GFN1-xTB (tight binding) predicts that SnSi3CGe3 in Cm (-1.2% uniaxial strain along [001]) has an average volume per atom of 20.4 Å³/atom.
r2SCAN predicts that MgAl2ZrO6 in R32 has a calculated bandgap of 4.27 eV.
PBE gives Nb4C3N in Pm-3m a calculated bandgap of 0.00 eV.
PBEsol gives LaPdFeGe2 in F222 (-1.6% biaxial strain in the (001) plane) a density of states within about 0.4 eV of the Fermi energy of 0.770 states/eV per atom, a largest atomic spin magnetic moment of 2.070 μB, a strain energy of 4.698 meV/atom and a mean in-plane stress σ_∥ (positive = tensile) of -2.411 GPa.